{"compound": "H at an interstitial site in amorphous In-W oxide (In:W = 5:1 at. ratio)", "system": "Fermi energy at E_C, chemical potential set by ½H2", "method": "HISS", "remark": "a learned potential made the glass; the activation energy is too high, to judge by measurements on In-Ga-Zn oxides", "spread (σ) between samples of the lowest formation energy plus long-range migration barrier, charge +1 [eV]": 0.15}